First-principles data

At the LDA level, chalcopyrite MgSiP2 (space group I-42d) shows a shear modulus of 33 GPa and a Young's modulus of 87 GPa.
According to r2SCAN, the V2Cr2C3(130) surface (space group Cmcm, No. 63) has a work function of 4.34 eV.
At the r2SCAN level, the (101) facet of tetragonal strontium molybdate(VI) shows a surface energy of 0.65 J/m2.
At the r2SCAN level, YMn2Co4Ge6 (space group Cmmm, No. 65) shows a net moment of 0.00 μB/atom.
At the PBEsol+DMFT at 600 K with J = 0.4 eV and a fixed double counting level, antiperovskite Co3CuN (j: 0.4, double counting: fixed, bands: pbesol, kelvin: 600) shows a magnetic ions' share of the states at the poorer edge of the gap by DMFT, taken as 0 if there is no gap or a wide band sets it of 0.00 %.
According to r2SCAN, GaVO4 (gallium orthovanadate) (space group Cmcm, No. 63) (no spin) has a shear modulus of 63.6 GPa and a Young's modulus of 160 GPa.
At the r2SCAN level, DyCo3NiC (space group P6/mmm, No. 191) shows a density of 9.68 g/cm³, an energy above competing phases of 130 meV/atom and a states at Fermi level of 0.73 per eV per atom.
At the r2SCAN level, tetragonal germanium(IV) oxide shows a density of 6.22 g/cm³ and a cohesive energy of 5.00 eV/atom. Measurements on it find a density of 6.2777 g/cm³ (rutile, 298 K, X-ray density) and a cohesive energy of 340.9 kcal/mol (rutile).
According to r2SCAN+rVV10, Y3NTe3 (space group P21/c, No. 14) has a volume of 28.1 Å³/atom.
According to r2SCAN, AgAlS2 (silver thioaluminate) (space group P3m1, No. 156) (remark: the crystal is unstable) has an energy to give off solid S of 0.49 eV per S atom.
At the r2SCAN level, the Mn2VAl(331) surface (space group Fm-3m, No. 225) shows a surface energy of 2.15 J/m2.
At the r2SCAN level, MnCoAl5 (space group P4/mmm, No. 123) shows a volume of 14.7 Å³/atom.
According to r2SCAN+DMFT at 600 K with a fixed double counting, paramagnetic, TiCuSi (space group Pnma, No. 62) has a paramagnet's gap by DMFT of 0.0 eV, a mass enhancement by DMFT of 1.16, an electronic heat capacity coefficient γ by DMFT, per formula unit of 4.4 mJ/(mol K²), a largest instantaneous local moment along one axis by DMFT of 1.62 μB and a paramagnet's largest lasting local moment along one axis by DMFT of 0.16 μB.
At the r2SCAN+rVV10 level, PbTe2 (space group I4/mcm, No. 140) shows an energy of formation of -0.28 eV/atom.
According to derived from the RPA on the spins' coupling (on r2SCAN+U's orbitals), Fe7Sb10O18Br8 (space group P-1, No. 2) (remark: too small to rank the orders) has a lead of the best antiparallel order over parallel spins by the RPA of 3.5 meV per magnetic atom.
At the r2SCAN+U level, Fe2SiO4 (iron(II) orthosilicate) (space group Pnma, No. 62) shows a bulk modulus of 138 GPa. When it is measured, the bulk modulus is 128 GPa (fayalite, adiabatic).